Calculated properties

| Formula | Symmetry | System | Method | Remark | Result |
|---|---|---|---|---|---|
| Ca8BiAs3O2 | Amm2 | - | r²SCAN | - | hole effective mass (harmonic mean over directions) 0.335 m_0; energy relative to the composition-weighted average of Ca4Bi2O and Ca4As2O in their I4/mmm forms 11.91 meV atom⁻¹ |
| CsCl2 | I4/mmm | K_Cs center, 1 in 10 | r²SCAN | - | energy of substitution 0.2 eV |
| Ca3IrAl3Si2 | - | (10-10) film, about 12 Å thick (on the ordered crystal's own axes), with Sr for the outermost Ca | GGA-PBEsol | - | nearest-neighbor distance averaged over all atoms 2.727 angstrom; thickness d from the bottommost to the topmost atom 11.46 angstrom; distance from a substituted site to the nearest host atom in the film 3.049 angstrom |
| Hg2CuTi-type GaCoMn2 | - | Al_Co center, 1 in 8 | GGA-PBEsol | doubtful | N(E) within ~0.4 eV of EF 0.629 states/eV per atom; degree of spin polarisation around EF 45.15 %; cell spin magnetic moment 16 μ_B; highest spin magnetic moment among all atomic sites 2.604 μ_B |
| Au2Rh3IrLa4 | Cm | - | GGA-PBEsol | - | ΔHf -0.7 eV per atom |
| Ca3Cu2Ga9 | C2/m | - | r2SCAN+D3(BJ) | - | N(E) within ~0.4 eV of EF 0.218 states/eV per atom |
| Bi2O2Te | I4/mmm | - | TPSSh | - | calculated largest gap near EF 0.230 eV; calculated energy gap between occupied and unoccupied states 0.230 eV |
| Mo5WNb6 | Immm | - | BEEF-vdW | doubtful: it includes the strain energy of another functional's geometry | ΔHf -0.1 eV per atom |